Calculated properties

1. V₄TlO₈ [Cm, no. 8]: r²SCAN+U effective mass of holes in the b direction 3.9 m_0, m* of holes at 6° from the normal to (001) 8.1 m_0, valence-band hole effective mass at an angle of 6° to a 47 m_0
2. NpSc₂Ag₂Se₆ [C2/m, no. 12]: DFT-HSE06 theoretical smallest direct band-gap energy E_g,dir 1.81 eV